LiPdH(110) slab (space group P4/mmm, no. 123), 15.6 Å thick layer by GGA-PBEsol => surface formation energy 1.13 J/m2
LaFe$_{2}$AlO$_{6}$(100) slab (space group Imm2, no. 44), 11.1 Å thick layer by HSE03 => valence band maximum below the vacuum level 6.42 eV
Ta$_{6}$VRu (space group I4/mmm, no. 139), point defect Mo$_{V}$, 1 out of 4 by r2SCAN meta-GGA => electronic DOS in a window of about ±0.4 eV centered on the Fermi energy 0.864 states/eV per atom
Pd$_{5}$SnSi (space group P4/mmm, no. 123), point defect Va$_{Pd}^{×}$ (12-fold site), supercell size: 28 atoms by GGA-PBEsol => electronic DOS in a window of about ±0.4 eV centered on the Fermi energy 0.245 states/eV per atom
PdF3 (space group P321), (10-10) surface, 15.6 Å film by DFT-LDA => electronic DOS in a window of about ±0.2 eV centered on the Fermi energy 0.644 states/eV per atom
Sc$_{2}$Co$_{3}$Si (space group P6$_{3}$/mmc, no. 194), point defect In$_{Si}$, 1 out of 6 by MS-B86bl => electronic DOS in a window of about ±0.4 eV centered on the Fermi energy 0.952 states/eV per atom
RaBiSbO6 (space group C2) by GGA-PBEsol => atomic volume 17.2 Å³/atom
InGaSb$_{2}$ (space group Pm, no. 6), point defect Ge$_{Sb}$ (site 5 of 6), 1 out of 12 by DFT-LDA => computed HOMO-LUMO energy gap ΔE$_{HL}$ 0.000 eV